Compound, Space group, Method, Remark, Result, expt.
cubic MgZrF₆, -, DFT (PBEsol), without LO-TO splitting, highest optical phonon frequency at Γ 645 cm^-1, -
Cs₂SnF₆, "P3̄m1, no. 164", r2SCAN+rVV10, -, rigidity modulus 15 GPa; Young's modulus E 38 GPa, -
NaMgAs, "P4/nmm, no. 129", DFT (r2SCAN), -, total magnetic moment per atom 0.0 Bohr magnetons per atom, -
NaInO2, R-3m, hybrid DFT (HSE06), -, atomic volume 12 Å^3/atom, -
Cu2MgSiS4, Pmn21, "strained cells' levels (r2SCAN, without spin-orbit coupling)", -, valence-band deformation potential 0.7 eV, -
FeAs2, I4/mcm, DFT (r2SCAN), -, ρ 7.16 g/cm^3; decomposition energy (negative if stable) 288 meV per atom; cohesion energy 3.31 eV/atom; total density of states (TDOS) at EF 0.43 per eV per atom, "FeAs2 (loellingite, Pnnm): density 7.4 g/cm³"
TaH₂, "Fm3̄m, no. 225", DFT (r2SCAN), -, Fermi-surface variation of the superconducting energy gap Δ calculated with r2SCAN 31 %; intrinsic coherence length ξ0 60 nm; London magnetic penetration depth of the defect-free crystal from r2SCAN 42 nm; λ⟨ω²⟩ (r2SCAN) 1489 meV²; ω_log (r2SCAN) 14.2 meV, -
La₃In, "P6₃/mmc, no. 194", DFT (PBE), -, ΔHf -0.3 eV/atom, -